DFT results

Br2 adsorbed on bare monoclinic HfO2(-111), coverage 0.76 per nm², intact
functional: r²SCAN+rVV10
remark: at best metastable, as a reacted form is lower in r2SCAN+rVV10
d_min(Br_ads-Hf_surf): 2.76 angstrom
largest change in Br-Br bond length on adsorption: 0.080 angstrom